{"formula": "a free-standing (-111) film of 6 cation layers cut from monoclinic (P21/c) ZrO2", "case": "bare, doped with 1 Ba for Zr and 1 O vacancy per 44 Å² cell, dopants in the second cation layer", "xc": "r²SCAN+rVV10", "remark": "not checked against measurements", "solution energy (taking up rock-salt BaO and giving off monoclinic ZrO2) [eV per Ba]": 1.443, "change on doping in the vacuum-level step (face near the dopants minus far face) [eV]": -0.41}
{"formula": "a free-standing (101) film of 6 cation layers cut from anatase (I41/amd) TiO2", "case": "2×1 cell, bare, doped with 1 Ba for Ti and 1 O vacancy per 39 Å² cell, dopants in the outermost cation layer", "xc": "PBEsol on r²SCAN+rVV10 geometries", "remark": "not checked against measurements", "solution energy (taking up rock-salt BaO and giving off rutile TiO2) [eV per Ba]": -0.555, "change on doping in the vacuum-level step (face near the dopants minus far face) [eV]": -2.42}